Computed values

Calculations on CaAu2Sn7 (I4/mmm) (+1.5% uniaxial strain along [001]) with r²SCAN+SOC yield a density of states within about 0.2 eV of the Fermi level of 0.410 states/eV per atom.
Calculations on BiMn3 (Cmcm) with r²SCAN yield a formation energy of 0.07 eV/atom.
With LDA, we obtain for PtAgCuAl (Pmmm) (+1.5% shear strain between [010] and [100]) a density of states within about 0.2 eV of the Fermi level of 0.367 states/eV per atom, a mean Fermi velocity of 7.080 10⁵ m/s, an energy relative to the unstrained cell of 1.093 meV/atom and a shear stress of 1.629 GPa.
Calculations on CrMn2Co (Fm-3m) (+0.8% biaxial strain in the (110) plane) with PBEsol+DMFT yield a largest lasting moment of a d shell in the paramagnet of 1.706 μB, a largest instantaneous moment of a d shell of 2.572 μB and a mass enhancement of the quasiparticles of 3.114.
With r²SCAN, we obtain for L12 Pd3V (-1% (001) biaxial strain) (remark: doubtful: the run may have ended in a false, metastable or unconverged electronic or spin state) a density of states within about 0.2 eV of the Fermi level of 1.078 states/eV per atom, a mean Fermi velocity of 2.372 10⁵ m/s, a spin polarisation near the Fermi level of 78.41 %, an energy relative to the unstrained cell of 0.601 meV/atom and a mean in-plane stress, positive in tension of -2.143 GPa.
With HSE06, we obtain for corundum-type Mg4O9Ta2 (P-3c1) (-1.5% (0001) biaxial strain) a computed band gap of 6.13 eV.
With PET-MAD-S 1.6 (machine-learned potential), we obtain for Cd5HgS3Te3 (Cm) (-0.8% (001) biaxial strain) an energy relative to the unstrained cell of 0.793 meV/atom and a mean in-plane stress, positive in tension of -0.504 GPa.
With OFR2, we obtain for Au2Ge (Fm-3m) a density of states within about 0.2 eV of the Fermi level of 0.389 states/eV per atom and a mean Fermi velocity of 10.42 10⁵ m/s.